First-principles data

formula; space group; system; theory; remark; result
amorphous HfO2 on amorphous SiO2; -; "Hf atom (bonded to 6 O at 1.98 to 2.13 Å; 3.5 Å from the defect's centre; 3.4 Å into the amorphous HfO2 from the interface) at interstitial H (charge +1; 5.8 Å into the amorphous HfO2 from the interface) in a stack"; PBEsol ΔSCF on HSE06 geometries; "atoms' shifts narrowly missed their lab check; one small model of the interface; the frozen core made Hf's shifts 21% too large in test molecules"; "core-level Hf 4f binding-energy shift (relative to the same atom without the defect) 0.12 eV; initial-state part of the Hf 4f shift (relative to the same atom without the defect) 0.13 eV; final-state (screening) part of the Hf 4f shift (relative to the same atom without the defect) -0.01 eV"
TiN(001)/monoclinic HfO2(010)/TiN(001) capacitor with excess oxygen (7.5 atoms/nm²); -; "Hf atom (bonded to 6 O at 2.06 to 2.19 Å; 2.5 Å from the defect's centre; 3.0 Å into the monoclinic HfO2(010) from the electrode's outer plane) at C on O's site (1.0 Å outside the electrode's outer plane) in a stack"; PBEsol ΔSCF on r2SCAN geometries; "atoms' shifts narrowly missed their lab check; one small model of the interface; includes a wider rearrangement of the stack; atoms move off their sites; the shift's zero is unsure by a few tenths of an eV; the frozen core made Hf's shifts 21% too large in test molecules"; "core-level Hf 4f binding-energy shift (relative to the mean line 3 to 5.5 Å from the metal in the monoclinic HfO2(010) without the defect) -0.12 eV; initial-state part of the Hf 4f shift (relative to the mean line 3 to 5.5 Å from the metal in the monoclinic HfO2(010) without the defect) 0.23 eV; final-state (screening) part of the Hf 4f shift (relative to the mean line 3 to 5.5 Å from the metal in the monoclinic HfO2(010) without the defect) -0.35 eV"
wurtzite AlN; P63mc; Hf-for-Al substitution adjacent to an O-for-N substitution (Hf_{Al}–O_{N}), charge 0, atom: Hf with 4 N at 2.03 to 2.93 Å and 1 O at 2.11 Å, part of the defect; PBEsol ΔSCF on r2SCAN geometries; "such values missed their lab check, which had only other elements; the frozen core may make Hf's shifts 10 to 20% too large"; core-level Hf 4f binding-energy shift (relative to Hf on Al's site at charge +1) -1.17 eV